LiCu2VS4 [P-42m], temperature: 300 | PBEsol | maximum directional κ_lat at T = 300 K from the phonon BTE with PBEsol force constants: 10.63 W m-1 K-1 | PBEsol lattice thermal conductivity along the least conductive direction at 300 K: 2.86 W m-1 K-1 | PBEsol lattice thermal conductivity anisotropy κ_max/κ_min at 300 K: 3.7 | average lattice thermal conductivity of the isotopically pure crystal at 300 K (BTE, PBEsol): 8.12 W m-1 K-1 | PBEsol-BTE average phonon linewidth normalized by frequency at 300 K: 1.9 % | Λ50 (PBEsol phonon BTE, 300 K): 77.9 nm
Zr3Zn intermetallic [Pm-3m, No. 221] | linear response in PBEsol | electron-phonon coupling constant: 0.49
Ca3In intermetallic [Fm-3m, No. 225] | r2SCAN | formation energy: -0.3 eV atom⁻¹
magnesium ruthenium hydride (Mg2RuH6) [C2/m, No. 12] | HSE06 | calculated energy gap: 4.6 eV
KCl3 [Pa-3] | r²SCAN+rVV10 | net magnetization: 0.0 μB per atom
titanyl bromide [Imm2, No. 44] | r2SCAN | calculated energy gap: 1.7 eV
thorium trichloride [P63/m, No. 176] | HSE06 | formation energy: -2.1 eV atom⁻¹
ScWC2 [P63/mmc] | PBEsol with the coupling to phonons | electronic specific heat coefficient γ: 21.05 mJ/(mol K²)
LuBiI3Br3 [R3, No. 146] | r²SCAN+D4 | D_calc: 5.31 g/cm³ | energy above the convex hull of competing phases: 57 meV per atom
Li2Ca2(CO3)3 [Amm2] | r2SCAN | ω_max(Γ) without LO-TO splitting: 1547 cm-1 | fraction of the total IR intensity in the strongest line: 23 % | IR intensity of the strongest mode: 2543 km/mol per formula unit | ΣI_IR/V (all modes): 60.01 km/mol per Å³
calcium chloride iodide [Pnma, No. 62] | r²SCAN+rVV10 | calculated energy gap: 3.9 eV
strontium tin iodide (Sr3SnI8) [R-3m, No. 166] | r²SCAN+rVV10 | net magnetization: 0.0 μB per atom